DFT results

Calculations on BeCuGaS3 (Cc) (on the lattice of BeCuGaSe3) with r2SCAN meta-GGA yield a ⟨d_NN⟩ of 2.269 angstrom and a mean distance between the sulfur site and the 4 closest atoms of 2.361 angstrom.
With r2SCAN meta-GGA, we obtain for AsBa2F2PRu2 (#74) ([100]–[001] shear strain: +1.5%) a ⟨d_NN⟩ of 2.480 angstrom, a shortest As–X distance (X in the first shell) of 2.442 angstrom and a d_max from As to its first coordination shell of 2.448 angstrom.
Calculations on HfZr2VN4 (Cm) (+1.5% uniaxial strain along [100], other dimensions held) with DFT (PBEsol) yield a ⟨d_NN⟩ of 2.204 angstrom, a shortest N–X distance (X in the first shell) of 2.128 angstrom and a d_max from N to its first coordination shell of 2.316 angstrom.
With r2SCAN meta-GGA, we obtain for ordered HgSe0.125Te0.875 (#25) (ε_biax = +2.4% in the (001) plane, all other strains zero) a ⟨d_NN⟩ of 2.851 angstrom, a shortest Te–X distance (X in the first shell) of 2.870 angstrom and a d_max from Te to its first coordination shell of 2.909 angstrom.
With DFT (PBEsol), we obtain for LaMnSi2Ti (#119) (keeping the LaMnTiGe2 lattice) a ⟨d_NN⟩ of 2.663 angstrom and a mean distance between the silicon site and the 5 closest atoms of 2.556 angstrom.
With r2SCAN meta-GGA, we obtain for ordered K0.5Na0.5CuTe0.5Se0.5 (#164) ([11-20]–[1-100] shear strain: +5.4%) a ⟨d_NN⟩ of 2.724 angstrom, a shortest Te–X distance (X in the first shell) of 2.471 angstrom and a d_max from Te to its first coordination shell of 2.486 angstrom.
With r2SCAN meta-GGA, we obtain for Cu2GeTe4Zn (#40) (ε = +1.5% along [010], all other strain components zero) a ⟨d_NN⟩ of 2.593 angstrom, a shortest Zn–X distance (X in the first shell) of 2.640 angstrom and a d_max from Zn to its first coordination shell of 2.669 angstrom.
Calculations on Hg5S2Te4Zn (#156) (keeping the Cd5ZnS2Te4 lattice) with DFT (PBEsol) yield a ⟨d_NN⟩ of 2.614 angstrom and a mean distance between the mercury site and the 4 closest atoms of 2.715 angstrom.
Calculations on Ir3Au5 (P4/mmm) (on the lattice of Ir3Rh5) with r2SCAN meta-GGA yield a ⟨d_NN⟩ of 2.688 angstrom and a mean distance between the gold site and the 12 closest atoms of 2.709 angstrom.
Calculations on BOSbV (#129) (keeping the VBAsO lattice) with r2SCAN meta-GGA yield a ⟨d_NN⟩ of 2.164 angstrom and a mean distance between the antimony site and the 4 closest atoms of 2.336 angstrom.
With r2SCAN meta-GGA, we obtain for GaHfSb2Zr5 (#38) (ε_biax = -3% in the (001) plane, all other strains zero) a ⟨d_NN⟩ of 2.803 angstrom, a shortest Hf–X distance (X in the first shell) of 2.646 angstrom and a d_max from Hf to its first coordination shell of 3.302 angstrom.
With HSE06 hybrid DFT, we obtain for moissanite-6H (silicon carbide) ([1-100]–[11-20] shear strain: +0.75%) a ⟨d_NN⟩ of 1.878 angstrom, a shortest C–X distance (X in the first shell) of 1.877 angstrom and a d_max from C to its first coordination shell of 1.889 angstrom.